DFT results

compound	symmetry	system	functional	remark	result
NiSi₂	Fm3̄m	scandium impurity atoms dissolved, rich limits set by the pure elements or spontaneous vacancies, ignoring other compounds	optB86b-vdW on r2SCAN geometries	the same calculation in r2SCAN missed its lab check; this route is in doubt	Ni-rich equilibrium activation enthalpy of diffusion via V_Ni, with its most stable site as the zero of energy 7.50 eV; equilibrium activation energy Q for diffusion via Ni vacancies in the Si-rich limit, measured from its lowest-energy site 5.05 eV
Ni₃Si	Pm3̄m	copper impurity atoms dissolved, rich limits set by the pure elements or spontaneous vacancies, ignoring other compounds	PBEsol on r2SCAN geometries	the same calculation in r2SCAN missed its lab check; this route is in doubt	Ni-rich equilibrium activation enthalpy of diffusion via V_Ni, with its most stable site as the zero of energy 2.74 eV; equilibrium activation energy Q for diffusion via Ni vacancies in the Si-rich limit, measured from its lowest-energy site 2.03 eV
Al₃Ni₂	P3̄m1	yttrium impurity atoms dissolved, rich limits set by the pure elements or spontaneous vacancies, ignoring other compounds	RPBE on r2SCAN geometries	the same calculation in r2SCAN missed its lab check; this route is in doubt	Ni-rich equilibrium activation enthalpy of diffusion via V_Ni, with its most stable site as the zero of energy 5.81 eV; equilibrium activation energy Q for diffusion via Al vacancies in the Ni-rich limit, measured from its lowest-energy site 2.22 eV; equilibrium activation energy Q for diffusion via Ni vacancies in the Al-rich limit, measured from its lowest-energy site 1.86 eV; Al-rich equilibrium activation enthalpy of diffusion via V_Al, with its most stable site as the zero of energy 3.23 eV
Ni₂Si	Pnma	tantalum impurity atoms dissolved, rich limits set by the pure elements or spontaneous vacancies, ignoring other compounds	r²SCAN	this method missed its lab check	Ni-rich equilibrium activation enthalpy of diffusion via V_Ni, with its most stable site as the zero of energy 3.75 eV; equilibrium activation energy Q for diffusion via Ni vacancies in the Si-rich limit, measured from its lowest-energy site 1.86 eV